Calculations on trigonal CsO$_{8}$S$_{2}$Tc (P$\bar{3}$) with r2SCAN shifted to the HSE06 gap yield an ordinary refractive index at 589 nm of 1.76 and a refractive index n$_{c}$ at 589 nm of 1.70.
With r2SCAN+rVV10 shifted to the HSE06 gap, we obtain for monoclinic AsCsHRb (Cm) a n (λ = 589 nm, E nearly ⊥ ab) of 2.36, a n(589 nm) at 7° from the a axis of 2.48 and a n$_{b}$(589 nm) of 2.75.
With r2SCAN+rVV10 shifted to the HSE06 gap, we obtain for C10H8CdClN3O2 (P-1) a n(589 nm) at 41° from the b axis of 1.60, a n (λ = 589 nm, E at 30° to c) of 1.86 and a n(589 nm) at 46° from the a axis of 2.05.
With r2SCAN+U+rVV10 shifted to the HSE06 gap, we obtain for monoclinic Cl$_{6}$CsKMn$_{2}$ (C2/c) a n (λ = 589 nm, E at 11° to c) of 1.62, a n$_{b}$(589 nm) of 1.64 and a n(589 nm) at 25° from the a axis of 1.64.